According to r²SCAN+rVV10, Pd_{Mg} in ordered Mg₀.₅Zn₀.₅Se [P4̄m2] (an ordered alloy) has a shortest Pd–Se separation, defect charge 0 of 2.53 angstrom, a Pd displacement from the ideal lattice site, charge state 0 of 0.05 angstrom, a shortest Pd–Se separation, defect charge -1 of 2.52 angstrom, a Pd displacement from the ideal lattice site, charge state -1 of 0.06 angstrom, a shortest Pd–Se separation, defect charge -2 of 2.44 angstrom and a Pd displacement from the ideal lattice site, charge state -2 of 0.61 angstrom.